compound, space group, system, functional, result
Li3Ge, "P6_3/mcm, hexagonal", -, r²SCAN, "smallest principal value of ħω_p 1.92 eV; second-highest principal plasma energy divided by the highest 0.25; total solar absorptance of a smooth, flat surface 35 %; luminous transmittance in daylight (10 nm film) 31 %; −ε_1/ε_2 at 532 nm 0.84; reflectance at 532 nm 70 %"
In2SnTa2O6, Cmcm, -, r2SCAN+rVV10, "smallest principal value of ħω_p 0.36 eV; second-highest principal plasma energy divided by the highest 0.93; total solar absorptance of a smooth, flat surface 38 %; luminous transmittance in daylight (10 nm film) 71 %; −ε_1/ε_2 at 633 nm 1.73; reflectance at 633 nm 62 %"
HgB4N4, P-6m2, -, r²SCAN, "smallest principal value of ħω_p 0.14 eV; second-highest principal plasma energy divided by the highest 1; total solar absorptance of a smooth, flat surface 52 %; luminous transmittance in daylight (10 nm film) 89 %; −ε_1/ε_2 at 633 nm 1.45; reflectance at 633 nm 53 %"
VTi7Mg4O16, "R-3m, rhombohedral", "wavelength: 633, thickness: 10", r²SCAN, smallest principal value of ħω_p 0.13 eV; second-highest principal plasma energy divided by the highest 0.23; width of the transparency window above the lowest plasmon 0.21 eV; reflectance at 633 nm 37 %; −ε_1/ε_2 at 633 nm 0.35; lightness in CIE L*a*b* colour space 41
Tm3S4, I4/mmm, -, r2SCAN+rVV10, "smallest principal value of ħω_p 3.34 eV; second-highest principal plasma energy divided by the highest 1; total solar absorptance of a smooth, flat surface 58 %; luminous transmittance in daylight (10 nm film) 88 %; −ε_1/ε_2 at 1064 nm 5.35; reflectance at 1064 nm 83 %"
MgTi2O4, R3m, "wavelength: 633, thickness: 10", r²SCAN, smallest principal value of ħω_p 0.19 eV; second-highest principal plasma energy divided by the highest 1; width of the transparency window above the lowest plasmon 2.99 eV; reflectance at 633 nm 25 %; −ε_1/ε_2 at 633 nm 0.83; lightness in CIE L*a*b* colour space 46
Ba5Bi6O18, C2/m, -, r²SCAN, "smallest principal value of ħω_p 2.61 eV; second-highest principal plasma energy divided by the highest 0.98; total solar absorptance of a smooth, flat surface 55 %; luminous transmittance in daylight (10 nm film) 88 %; −ε_1/ε_2 at 633 nm 0.00; reflectance at 633 nm 2 %"
AgRhMg2, "Fm-3m, cubic", "wavelength: 633, thickness: 10", GGA-PBEsol, smallest principal value of ħω_p 6.57 eV; second-highest principal plasma energy divided by the highest 1; reflectance at 633 nm 65 %; −ε_1/ε_2 at 633 nm 0.88; lightness in CIE L*a*b* colour space 79; a* 8
Al5SiAs4, I-4, -, r²SCAN, "smallest principal value of ħω_p 2.69 eV; second-highest principal plasma energy divided by the highest 0.97; total solar absorptance of a smooth, flat surface 71 %; luminous transmittance in daylight (200 nm film) 35 %; −ε_1/ε_2 at 555 nm 0.00; reflectance at 555 nm 22 %"
Cu2SCl, "R3m, rhombohedral", -, r²SCAN, "smallest principal value of ħω_p 2.38 eV; second-highest principal plasma energy divided by the highest 1; total solar absorptance of a smooth, flat surface 58 %; luminous transmittance in daylight (200 nm film) 13 %; −ε_1/ε_2 at 555 nm 0.00; reflectance at 555 nm 4 %"
CaAlZr6N8, R3m, -, r²SCAN, "smallest principal value of ħω_p 0.10 eV; second-highest principal plasma energy divided by the highest 1; total solar absorptance of a smooth, flat surface 23 %; luminous transmittance in daylight (10 nm film) 86 %; −ε_1/ε_2 at 800 nm 9.22; reflectance at 800 nm 95 %"
In4ON3, "P-43m, cubic", -, r2SCAN+rVV10, "smallest principal value of ħω_p 3.38 eV; second-highest principal plasma energy divided by the highest 1; total solar absorptance of a smooth, flat surface 67 %; luminous transmittance in daylight (10 nm film) 96 %; −ε_1/ε_2 at 633 nm 0.00; reflectance at 633 nm 5 %"
GaMgLi2, "F-43m, cubic", "wavelength: 633, thickness: 10", GGA-PBEsol, smallest principal value of ħω_p 6.32 eV; second-highest principal plasma energy divided by the highest 1; width of the transparency window above the lowest plasmon 0.00 eV; reflectance at 633 nm 40 %; −ε_1/ε_2 at 633 nm 0.00; lightness in CIE L*a*b* colour space 81
Cu22OTe16, "Cm, monoclinic", "wavelength: 633, thickness: 10", r²SCAN, smallest principal value of ħω_p 1.67 eV; second-highest principal plasma energy divided by the highest 0.94; reflectance at 633 nm 25 %; −ε_1/ε_2 at 633 nm 0.00; lightness in CIE L*a*b* colour space 55; a* 5
Sc3ZnN2, "P6_3/mmc, hexagonal", -, r²SCAN, "smallest principal value of ħω_p 1.57 eV; second-highest principal plasma energy divided by the highest 1; total solar absorptance of a smooth, flat surface 50 %; luminous transmittance in daylight (10 nm film) 55 %; −ε_1/ε_2 at 633 nm 0.27; reflectance at 633 nm 49 %"
Rb4O, I4/mmm, -, r²SCAN, "smallest principal value of ħω_p 2.41 eV; second-highest principal plasma energy divided by the highest 1; total solar absorptance of a smooth, flat surface 53 %; luminous transmittance in daylight (10 nm film) 90 %; −ε_1/ε_2 at 633 nm 0.54; reflectance at 633 nm 36 %"
NbO2, Pbcn, -, r2SCAN+rVV10, "smallest principal value of ħω_p 1.88 eV; second-highest principal plasma energy divided by the highest 0.75; total solar absorptance of a smooth, flat surface 63 %; luminous transmittance in daylight (10 nm film) 77 %; −ε_1/ε_2 at 1550 nm 0.15; reflectance at 1550 nm 54 %"
HfTa6O12, Imm2, "wavelength: 555, thickness: 200", r²SCAN, smallest principal value of ħω_p 1.35 eV; second-highest principal plasma energy divided by the highest 0.85; reflectance at 555 nm 23 %; −ε_1/ε_2 at 555 nm 0.00; lightness in CIE L*a*b* colour space 56; a* 1
Ti18Sc17N36, "I-4m2, tetragonal", "wavelength: 633, thickness: 10", r²SCAN, smallest principal value of ħω_p 2.63 eV; second-highest principal plasma energy divided by the highest 1; width of the transparency window above the lowest plasmon 0.00 eV; reflectance at 633 nm 11 %; −ε_1/ε_2 at 633 nm 0.00; lightness in CIE L*a*b* colour space 50
AgBr2, P4/nmm, -, r²SCAN, "smallest principal value of ħω_p 0.03 eV; second-highest principal plasma energy divided by the highest 1; total solar absorptance of a smooth, flat surface 42 %; luminous transmittance in daylight (10 nm film) 96 %; −ε_1/ε_2 at 633 nm 4.98; reflectance at 633 nm 65 %"
BaLiTe2, "P4/nmm, tetragonal", -, r2SCAN+rVV10, "smallest principal value of ħω_p 0.08 eV; second-highest principal plasma energy divided by the highest 1; total solar absorptance of a smooth, flat surface 54 %; luminous transmittance in daylight (10 nm film) 90 %; −ε_1/ε_2 at 633 nm 0.00; reflectance at 633 nm 39 %"
ZrMg2S3, "P-3m1, trigonal", -, r2SCAN+rVV10, "smallest principal value of ħω_p 0.91 eV; second-highest principal plasma energy divided by the highest 1; total solar absorptance of a smooth, flat surface 58 %; luminous transmittance in daylight (10 nm film) 83 %; −ε_1/ε_2 at 1550 nm 1.87; reflectance at 1550 nm 65 %"
La2SrB15H2, "I4/mmm, tetragonal", "wavelength: 633, thickness: 10", GGA-PBEsol, smallest principal value of ħω_p 0.70 eV; second-highest principal plasma energy divided by the highest 1; width of the transparency window above the lowest plasmon 0.39 eV; reflectance at 633 nm 20 %; −ε_1/ε_2 at 633 nm 0.00; lightness in CIE L*a*b* colour space 58
NbTeSe4, "P2_1/c, monoclinic", "wavelength: 633, thickness: 10", r²SCAN, smallest principal value of ħω_p 0.56 eV; second-highest principal plasma energy divided by the highest 0.95; reflectance at 633 nm 27 %; −ε_1/ε_2 at 633 nm 0.00; lightness in CIE L*a*b* colour space 62; a* -5